Simulation summary

At the r2SCAN on HSE06 geometries level, the As_Al defect in aluminum nitride (charge -1, spin 1/2, about Cs symmetry, nucleus: N with 4 Al at 1.88 to 1.90 Å, 3.33 Å from the atom with the most spin, mean of 2 alike) (remark: this charge is never the stable one; in a test radical the isotropic part was over 25% off the all-electron value) shows an isotropic ¹⁴N hyperfine coupling a of 6.34 MHz and an axial ¹⁴N hyperfine coupling b (A∥ = a + 2b) of 0.93 MHz.
According to HSE, the (H_i–N_O) defect complex in sinoite (disilicon dinitride oxide) (charge +1, spin 1/2, about Cs symmetry, nucleus: N with 3 Si at 1.70 to 1.74 Å, 2.74 Å from the atom with the most spin, mean of 2 alike) has an isotropic ¹⁴N hyperfine coupling a of 1.66 MHz, an axial ¹⁴N hyperfine coupling b (A∥ = a + 2b) of 2.83 MHz, a quadrupole coupling eQVzz/h of ¹⁴N of -1.78 MHz, a field-gradient asymmetry η of 0.07, a net spin on the atom (in its Voronoi cell) of 0.048 electrons and a net s spin on the atom (in its PAW sphere) of 0.001 electrons.
According to HSE, the (V_Ga–F_N) defect complex in gallium nitride (charge +2, spin 3/2, about Cs symmetry, nucleus: N with 3 Ga at 1.93 to 1.94 Å, with the most spin, mean of 3 alike) (remark: a state with opposed spins is lower; the ground state is unsure) has an isotropic ¹⁴N hyperfine coupling a of 11.1 MHz, an axial ¹⁴N hyperfine coupling b (A∥ = a + 2b) of 13.1 MHz, a quadrupole coupling eQVzz/h of ¹⁴N of 4.53 MHz, a field-gradient asymmetry η of 0.03, a net spin on the atom (in its Voronoi cell) of 0.879 electrons and a net s spin on the atom (in its PAW sphere) of 0.023 electrons.
At the PBEsol on HSE06 geometries level, the (V_N–B_Si) defect complex in β-silicon nitride (charge +1, spin 1/2, on the N site with 3 Si at a mean 1.73 Å, about Cs symmetry, nucleus: N with 3 Si at 1.73 to 1.75 Å, 3.36 Å from the atom with the most spin, mean of 2 alike) (remark: this charge is never the stable one) shows an isotropic ¹⁴N hyperfine coupling a of 0.72 MHz, an axial ¹⁴N hyperfine coupling b (A∥ = a + 2b) of 1.00 MHz, a quadrupole coupling eQVzz/h of ¹⁴N of -1.81 MHz and a net spin on the atom (in its Voronoi cell) of 0.025 electrons.